DFT results

BiGa2LaS6 [No. 123] was studied in TPSS, where its calculated band gap equals 0.00 eV.
SnBiSbSe4 [R3m] (-1% uniaxial strain along [0001]) was studied in WC, where its calculated band gap equals 0.00 eV.
Within GLLB-SC, SnSi2O6 [C2] is found to have a calculated band gap of 6.43 eV.
A freestanding sheet of Bi2Te3 was studied in HSE06, where its calculated band gap equals 1.46 eV.
Within WC, Fe5Co3 [Im-3m] (+1.6% biaxial strain in the (001) plane) is found to have a calculated band gap of 0.00 eV.
ordered Mg0.25Cd0.5Zn0.25S [No. 156] was studied in HSE06@PBE, where its calculated band gap equals 2.68 eV.
Cl2Mn [No. 166] (on the lattice of CoCl2) was studied in r2SCAN+rVV10, where its calculated band gap equals 2.26 eV.
Within HSE06, Br5ClFeMg2 [No. 156] is found to have a calculated band gap of 0.00 eV.